DFT results

wurtzite gallium nitride (No. 186), Fe–Be complex (Fe$_{\mathrm{Ga}}$–Be$_{\mathrm{Ga}}$), charge 0, spin 3, about C1 symmetry, nucleus: Ga with 4 N at 1.94 to 1.96 Å, 3.22 Å from the atom with the most spin
functional: DFT-HSE06
remark: a state with opposed spins is lower; not HSE06's ground state
nuclear quadrupole coupling constant (NQCC) of gallium-69: 2.23 MHz
asymmetry of the EFG tensor: 0.55
Voronoi spin population of the atom: 0.009 electrons
s contribution to the site's PAW-sphere spin magnetisation: 0.002 electrons
spin-up minus spin-down p occupation in the atom's PAW sphere: 0.005 electrons
d contribution to the site's PAW-sphere spin magnetisation: 0.004 electrons